Formula  Space group  System  Functional  Remark  Result
CrPO5  P4/n  sheet, 1 layer  r2SCAN+rVV10  -  mean nearest-neighbor separation 1.533 Å; lattice parameter along the a axis 5.765 Å
In6Ga2TeSe7  Cm, monoclinic  two-dimensional crystal, layer count 1  HSE06+D3  -  mean nearest-neighbor separation 2.583 Å; vertical height h between the lowest and highest atoms 5.386 Å; lattice parameter along the a axis 3.995 Å; b 13.85 Å
OsSbTe (100)  P21/c, monoclinic  film thickness 12.1 Å  r2SCAN  -  mean nearest-neighbor separation 2.587 Å; geometric slab thickness excluding atomic radii 10.19 Å; shortest interatomic distance d_min 2.519 Å
VMnCoSi (110)  F-43m, cubic  film thickness 7.9 Å  PBEsol  -  mean nearest-neighbor separation 2.338 Å; geometric slab thickness excluding atomic radii 6.045 Å; shortest interatomic distance d_min 2.254 Å
ZrGe2O6  -  slab cut parallel to the (10-11) plane, about 12 Å thick, orientation given in the ordered crystal's axes, with sulfur in place of the outermost oxygen  PBEsol  -  mean nearest-neighbor separation 1.898 Å; vertical height h between the lowest and highest atoms 12.71 Å; nearest-neighbor distance between a substituted site and the rest of the film 2.222 Å
Ga4TeSeS2  Pm  sheet, 2 layers  HSE06+D3  -  mean nearest-neighbor separation 2.392 Å; vertical height h between the lowest and highest atoms 13.41 Å; average spacing between adjacent layers 8.362 Å
Pt7Ag2 (0001)  P-31m, trigonal  film thickness 6.9 Å  r2SCAN  -  mean nearest-neighbor separation 2.742 Å; geometric slab thickness excluding atomic radii 4.638 Å; shortest interatomic distance d_min 2.722 Å
BaCaGe (100)  Pnma, orthorhombic  film thickness 12.7 Å  r2SCAN  -  mean nearest-neighbor separation 3.107 Å; geometric slab thickness excluding atomic radii 11.75 Å; shortest interatomic distance d_min 2.874 Å
In2GaP2Sb (010)  Cm, monoclinic  film thickness 6.3 Å  HSE06  -  mean nearest-neighbor separation 2.473 Å; geometric slab thickness excluding atomic radii 5.048 Å; shortest interatomic distance d_min 2.321 Å
Ti2TaMn3  P4/mmm  (101) surface, 11.3 Å film  r2SCAN  doubtful  mean nearest-neighbor separation 2.508 Å; geometric slab thickness excluding atomic radii 10.05 Å; shortest interatomic distance d_min 2.432 Å
SrS3 (100)  Aea2, orthorhombic  film thickness 10.1 Å  HSE06  -  mean nearest-neighbor separation 2.295 Å; geometric slab thickness excluding atomic radii 8.829 Å; shortest interatomic distance d_min 2.066 Å
VTiSi4 (110)  F222, orthorhombic  film thickness 4.0 Å  PBEsol  -  mean nearest-neighbor separation 2.484 Å; geometric slab thickness excluding atomic radii 2.334 Å; shortest interatomic distance d_min 2.438 Å